rSCAN predicts that an ultrathin sheet of CrSiTeS2 (remark: not the ground state) has a total magnetic moment per atom of 0.60 μB/atom.
GGA-PBE predicts that ordered Zr0.5Ti0.5W6 (Cmmm, No. 65) has a density of electronic states g(E) within roughly 0.4 eV on either side of the Fermi level of 0.586 states/eV per atom.
LAK gives ordered ZnSe0.25Te0.75 (R3m, No. 160) a calculated largest energy gap near the Fermi level of 1.307 eV and a calculated energy gap between occupied and unoccupied states of 1.307 eV.
DFT-LDA predicts that Al2B12CN13 (P1) (close pair) (remark: doubtful: it includes the strain energy of another functional's geometry) has a pair interaction energy (negative = attractive) of -1.411 eV.